crystal  case  theory  remark  result
5-layer stack of WS2 in AbA BcB CaC AcA BaB stacking  stacking order: bottom → top, anions: uppercase  HSE06 on r²SCAN+rVV10 geometries  not checked against measurements  CBM energy at the K point referenced to the top-surface vacuum level -3.849 eV; share of the CBM partial charge density in layer 1 from the bottom 100 %; share of the CBM partial charge density in layer 2 from the bottom 0.00 %; share of the CBM partial charge density in layer 3 from the bottom 0.00 %; share of the CBM partial charge density in layer 4 from the bottom 0.00 %; share of the CBM partial charge density in layer 5 from the bottom 0.00 %
5-layer stack of BN in Ab Bc Ab Ba Ac stacking  stacking order: bottom → top, anions: uppercase  HSE06 on r²SCAN+rVV10 geometries  not checked against measurements  E_CBM at M w.r.t. the vacuum above the top surface -0.876 eV; share of the CBM partial charge density in layer 1 from the bottom 3 %; share of the CBM partial charge density in layer 2 from the bottom 27 %; share of the CBM partial charge density in layer 3 from the bottom 34 %; share of the CBM partial charge density in layer 4 from the bottom 27 %; share of the CBM partial charge density in layer 5 from the bottom 9 %
5-layer stack of WSe2 in AbA CaC BcB CaC AbA stacking  stacking order: bottom → top, anions: uppercase  rev-vdW-DF2 with spin-orbit coupling  not checked against measurements  conduction-band minimum (CBM) located 0.56 of the way from Γ to K, measured from the upper-surface vacuum level -4.192 eV; share of the CBM partial charge density in layer 1 from the bottom 6 %; share of the CBM partial charge density in layer 2 from the bottom 23 %; share of the CBM partial charge density in layer 3 from the bottom 42 %; share of the CBM partial charge density in layer 4 from the bottom 23 %; share of the CBM partial charge density in layer 5 from the bottom 6 %
a 5-layer stack of MoS2 in AbA CaC BcB CaC AcA stacking  sites lettered from the bottom, anions in capitals  HSE06 on r²SCAN+rVV10 geometries  not checked against measurements  CBM energy at the K point referenced to the top-surface vacuum level -4.270 eV; share of the CBM partial charge density in layer 1 from the bottom 0.00 %; share of the CBM partial charge density in layer 2 from the bottom 0.00 %; share of the CBM partial charge density in layer 3 from the bottom 100 %; share of the CBM partial charge density in layer 4 from the bottom 0.00 %; share of the CBM partial charge density in layer 5 from the bottom 0.00 %